Calculated properties

Q: What does r2SCAN+rVV10 with HSE06 band edges give for P6222 NbSi2(0001) on P63/mmc K3Sb(10-10) (remark: this method failed a lab check: a barrier's change between two metals on one substrate)?
A: The n-type Schottky barrier is -0.09 eV and the p-type Schottky barrier is 0.96 eV.

Q: What does r2SCAN+rVV10 with HSE06 band edges give for single-layer tungsten disulfide supported on CuZn(110) (remark: this method failed a lab check: a barrier's change between two contacts, against spectra)?
A: The n-type Schottky barrier is 0.533 eV and the p-type Schottky barrier is 1.534 eV.

Q: What does r2SCAN+rVV10 with HSE06 band edges give for palladium(001) on a strontium oxide (001) substrate?
A: The n-type Schottky barrier is 2.66 eV.

Task: estimate the r2SCAN with HSE06 band edges result for TaN on Ga2AsSb(001) (remark: this method failed a lab check: a barrier's change between two contacts on one III–V crystal; this method failed a lab check: a barrier's change between two nitrides or other such compounds on Si or Ge).
Answer: n-type Schottky barrier 0.39 eV and p-type Schottky barrier 0.02 eV

Q: What does r2SCAN+rVV10 with HSE06 band edges give for zinc(0001) on a boron phosphide (110) substrate?
A: The n-type Schottky barrier is 1.15 eV.

Q: What does r2SCAN+rVV10 with HSE06 band edges give for an orthorhombic nickel monosilicide (001)/orthorhombic iron diphosphide (010) stack (remark: this method failed a lab check: a barrier's change between two metals on one substrate)?
A: The n-type Schottky barrier is 0.31 eV and the p-type Schottky barrier is 1.30 eV.

Task: estimate the r2SCAN with hybrid band edges result for a 4H-SiC channel with an a-Hf0.6La0.4O1.8 dielectric (remark: a learned potential made the glass; this method failed a lab check: barrier for electrons).
Answer: CBO (Hf0.6La0.4O1.8 relative to 4H-SiC) 0.264 eV

Task: estimate the r2SCAN with HSE06 band edges result for LaB6 on AlN(10-10) (remark: this method failed its lab check).
Answer: n-type Schottky barrier 2.48 eV and p-type Schottky barrier 3.13 eV